Simulation summary

orthorhombic Cu1 Pd1 Y1(001) surface (space group Cmcm) / r²SCAN / surface energy γ: 1.3 J/m2